Calculated properties

According to r²SCAN-D4/SMD//B3LYP-D4, the aqueous oxidation of the Ge-H bond of GeH2(SiH3)-H (a cluster model of SiGe) by peracetic acid (3 further explicit waters, etchant at 1 mol/L, one-step oxidation) (remark: this method missed its lab check) has a free energy of the pre-reaction complex with respect to the isolated reactants at 25 °C of 24.6 kJ mol⁻¹, a ΔG(separated reactants → TS, 25 °C) for concerted formation of Ge–O and H–O and cleavage of Ge–H and O–O of 71.0 kJ mol⁻¹ and a Gibbs free energy of the product complex relative to the separated reactants at 25 °C of -330.3 kJ mol⁻¹. According to ωB97M-V/C-PCM//B3LYP-D4, the aqueous Si(NH₂)₂(OH)-OSiH₃ + HF reaction (Si–O cleavage, silicon oxynitride cluster model) (3 further explicit waters, etchant at 1 mol/L, associative path) (remark: this method missed its lab check) has a free energy of the pre-reaction complex with respect to the isolated reactants at 25 °C of 0.5 kJ mol⁻¹, a G(TS1) − G(separated reactants) for Si–O formation at 25 °C of 33.4 kJ mol⁻¹, a Gibbs free energy of the first intermediate (adduct) relative to the separated reactants at 25 °C of 1.3 kJ mol⁻¹, a Gibbs free energy change from the isolated reactants to the second transition state (involving 2 H transfers) at 25 °C of 17.4 kJ mol⁻¹, a ΔG of the second intermediate vs. separated reactants (adduct, 25 °C) of -3.0 kJ mol⁻¹ and a free energy of the third transition state (3 hydrogen transfers) relative to the isolated reactants at 25 °C of 20.6 kJ mol⁻¹. According to PBE0-D3(BJ)/SMD//B3LYP-D4, the aqueous cleavage of the Si-N bond of Si(OPO(OH)2)(OH)2-NHSiH3 (a cluster model of nitride in phosphoric acid) by HF with H3O⁺ (3 further explicit waters, etchant at 1 mol/L, its parts already together, associative path) (remark: this method missed its lab check) has a free energy of the pre-reaction complex with respect to the isolated reactants at 25 °C of -7.7 kJ mol⁻¹, a G_rel of the Si–F bond-forming, H-transfer transition state TS1 (25 °C, zero at separated reactants) of 4.4 kJ mol⁻¹, a G(adduct intermediate) − G(separated reactants) at 25 °C of -44.0 kJ mol⁻¹, a Gibbs energy at 25 °C of the second transition state, where the silicon–nitrogen bond breaks, referenced to infinitely separated reactants of -26.4 kJ mol⁻¹ and a Gibbs free energy of the product complex relative to the separated reactants at 25 °C of -92.1 kJ mol⁻¹. According to LC-ωPBE-D3(BJ)/SMD//B3LYP-D4, HF₂⁻ attack in aqueous solution that breaks the Si–Si bond of SiF-Si at a (111)-type corner of a ten-atom silicon cage passivated with hydrogen (3 further explicit waters, etchant at 1 mol/L, associative path) (remark: this method missed its lab check) has a free energy of the pre-reaction complex with respect to the isolated reactants at 25 °C of 31.3 kJ mol⁻¹, a G(TS1) − G(separated reactants) for Si–F formation at 25 °C of 53.1 kJ mol⁻¹, a Gibbs free energy of the first intermediate (adduct) relative to the separated reactants at 25 °C of 45.5 kJ mol⁻¹, a Gibbs free energy change at 25 °C from the separated reactants to the second intermediate, with the bond broken and a new group bonded to the central atom of 87.1 kJ mol⁻¹, a free energy of the third transition state (2 hydrogen transfers) relative to the isolated reactants at 25 °C of 103.9 kJ mol⁻¹ and a Gibbs free energy of the product complex relative to the separated reactants at 25 °C of -63.5 kJ mol⁻¹. At the r²SCAN-D4/SMD//B3LYP-D4 level, F⁻ attack on Si(OH)F₂-OH with Si–O bond breaking in aqueous medium (3 further explicit waters, etchant at 1 mol/L, associative path) (remark: this method missed its lab check) shows a free energy of the pre-reaction complex with respect to the isolated reactants at 25 °C of -5.2 kJ mol⁻¹, a G(TS1) − G(separated reactants) for Si–F formation at 25 °C of 10.7 kJ mol⁻¹, a Gibbs free energy of the first intermediate (adduct) relative to the separated reactants at 25 °C of -15.3 kJ mol⁻¹, a ΔG‡(TS2) with respect to the separated reactants for Si–O bond formation at 25 °C of 22.6 kJ mol⁻¹, a ΔG of the second intermediate vs. separated reactants (adduct, 25 °C) of 19.7 kJ mol⁻¹ and a free energy of the third transition state (2 hydrogen transfers) relative to the isolated reactants at 25 °C of 37.1 kJ mol⁻¹. According to ωB97M-V/C-PCM//B3LYP-D4, Si–Ge scission in SiGe by F⁻(aq) with NH₄⁺(aq) (cluster model: Si(GeH₃)(OH)₂-GeH₃) (3 further explicit waters, etchant at 1 mol/L, its parts already together, associative path) (remark: this method missed its lab check) has a free energy of the pre-reaction complex with respect to the isolated reactants at 25 °C of 8.7 kJ mol⁻¹, a G(TS1) − G(separated reactants) for Si–F formation at 25 °C of 30.9 kJ mol⁻¹, a Gibbs free energy of the first intermediate (adduct) relative to the separated reactants at 25 °C of 13.5 kJ mol⁻¹, a Gibbs energy at 25 °C of the second transition state, where the silicon–germanium bond breaks, referenced to infinitely separated reactants of 27.1 kJ mol⁻¹, a Gibbs free energy change at 25 °C from the separated reactants to the second intermediate, with the bond broken and a new group bonded to the central atom of 4.7 kJ mol⁻¹ and a free energy of the H-transfer transition state TS3 relative to the isolated reactants at 25 °C of 13.4 kJ mol⁻¹. At the LC-ωPBE-D3(BJ)/SMD//B3LYP-D4 level, the aqueous-phase oxidation of Si(SiH₃)₂(OH)-SiH₃ (a model cluster for silicon) by HO₂⁻ at the Si-Si bond (4 further explicit waters, etchant at 1 mol/L, multistep oxidation) (remark: this method missed its lab check) shows a free energy of the pre-reaction complex with respect to the isolated reactants at 25 °C of -12.3 kJ mol⁻¹, a G(TS1) − G(separated reactants) for Si–O formation at 25 °C of 27.7 kJ mol⁻¹, a G(adduct intermediate) − G(separated reactants) at 25 °C of 11.2 kJ mol⁻¹, a Gibbs free energy of TS2 (Si–O formation, Si–Si and O–O cleavage, H transfer) relative to the separated reactants at 25 °C of 48.1 kJ mol⁻¹ and a Gibbs free energy of the product complex relative to the separated reactants at 25 °C of -522.9 kJ mol⁻¹. At the PBE0-D3(BJ)/SMD//B3LYP-D4 level, rupture of the Al–O bond of Al(OH)₂(H₂O)-OAl(OH)₂(H₂O) (a molecular model of Al₂O₃) on attack by acetic acid in water (3 further explicit waters, etchant at 1 mol/L, a path on which the metal first binds the new group) (remark: this method missed its lab check; includes the metal's uptake of water; the metal may hold too few waters; forms with a further bridge, which can be much lower, were left out) shows a free energy of the pre-reaction complex with respect to the isolated reactants at 25 °C of -16.4 kJ mol⁻¹, a G_rel of the Al–O bond-forming, H-transfer transition state TS1 (25 °C, zero at separated reactants) of 12.3 kJ mol⁻¹, a ΔG of the intermediate vs. separated reactants (bond intact, new ligand other than H2O on the metal, 25 °C) of -35.7 kJ mol⁻¹, a Gibbs energy at 25 °C of the second transition state, where the aluminum–oxygen bond breaks, referenced to infinitely separated reactants of 13.7 kJ mol⁻¹ and a Gibbs free energy of the product complex relative to the separated reactants at 25 °C of -16.9 kJ mol⁻¹. At the ωB97M-V/C-PCM//B3LYP-D4 level, the aqueous cleavage of the Ga-P bond of Ga(OH)2(H2O)-PH2 (a cluster model of GaP) by HCl (3 further explicit waters, etchant at 1 mol/L, its parts already together, a path on which the metal first binds the new group) (remark: this method missed its lab check; includes the metal's uptake of water; the metal may hold too few waters) shows a free energy of the pre-reaction complex with respect to the isolated reactants at 25 °C of -44.8 kJ mol⁻¹, a relative Gibbs energy of intermediate 1 (bond intact, new group other than H2O on the metal center, 25 °C, separated reactants = 0) of -68.9 kJ mol⁻¹, a Gibbs free energy change from the isolated reactants to the second transition state (involving 3 H transfers) at 25 °C of 3.8 kJ mol⁻¹, a relative Gibbs energy ΔG of INT2 (bond uncleaved, incoming non-water group bound to the metal, 25 °C, separated reactants as zero) of -48.3 kJ mol⁻¹ and a Gibbs free energy of the product complex relative to the separated reactants at 25 °C of -50.1 kJ mol⁻¹. According to ωB97M-V/SMD//B3LYP-D4, Si nitride Si-N bond cleavage by OH⁻ (SiF₃-NHSi(OH)₃ cluster, aqueous phase) (3 further explicit waters, etchant at 1 mol/L, associative path) (remark: this method missed its lab check) has a free energy of the pre-reaction complex with respect to the isolated reactants at 25 °C of -21.9 kJ mol⁻¹, a G_rel of the Si–O bond-forming, H-transfer transition state TS1 (25 °C, zero at separated reactants) of -6.7 kJ mol⁻¹, a Gibbs free energy of the first intermediate (adduct) relative to the separated reactants at 25 °C of -81.5 kJ mol⁻¹, a ΔG‡(TS2) with respect to the separated reactants for Si–O bond formation at 25 °C of -28.7 kJ mol⁻¹, a ΔG of the second intermediate vs. separated reactants (adduct, 25 °C) of -30.4 kJ mol⁻¹ and a free energy of the third transition state (2 hydrogen transfers) relative to the isolated reactants at 25 °C of -15.8 kJ mol⁻¹. According to r²SCAN-D4/SMD//B3LYP-D4, OH⁻-induced Si–Si cleavage of Si(OH)₃-SiH₃ in water (cluster model for Si) (4 further explicit waters, etchant at 1 mol/L, associative path) (remark: this method missed its lab check) has a free energy of the pre-reaction complex with respect to the isolated reactants at 25 °C of -27.4 kJ mol⁻¹, a G(TS1) − G(separated reactants) for Si–O formation at 25 °C of 28.2 kJ mol⁻¹, a G(adduct intermediate) − G(separated reactants) at 25 °C of 10.9 kJ mol⁻¹, a Gibbs free energy of TS2 (Si–Si cleavage and H transfer) relative to the separated reactants at 25 °C of 23.7 kJ mol⁻¹ and a Gibbs free energy of the product complex relative to the separated reactants at 25 °C of -120.3 kJ mol⁻¹. According to PBE0-D3(BJ)/SMD//B3LYP-D4, the aqueous cleavage of the Al-N bond of Al(OH)2(H2O)-NHAl(OH)2(H2O) (a cluster model of AlN) by H3PO4 (3 further explicit waters, etchant at 1 mol/L, a path on which the metal first binds the new group) (remark: this method missed its lab check; includes the metal's uptake of water; the metal may hold too few waters; forms with a further bridge, which can be much lower, were left out) has a free energy of the pre-reaction complex with respect to the isolated reactants at 25 °C of -29.1 kJ mol⁻¹, a G(TS1) − G(separated reactants) for Al–O formation at 25 °C of -12.1 kJ mol⁻¹, a ΔG of the intermediate vs. separated reactants (bond intact, new ligand other than H2O on the metal, 25 °C) of -61.2 kJ mol⁻¹, a Gibbs energy at 25 °C of the second transition state, where the aluminum–nitrogen bond breaks, referenced to infinitely separated reactants of -9.0 kJ mol⁻¹ and a Gibbs free energy of the product complex relative to the separated reactants at 25 °C of -96.7 kJ mol⁻¹.